DFT results

Q: What does PBE0@PBE give for alpha-cristobalite SiO2 (P43212)?
A: The theoretical band gap is 8.17 eV.
Measurements on SiO2 (phase not stated) find a band gap of 9.0 eV (300 K).

Q: What does PBE+D3 give for α-NaAlO2 (R-3m) (+2.4% biaxial strain in the (0001) plane)?
A: The theoretical band gap is 4.50 eV.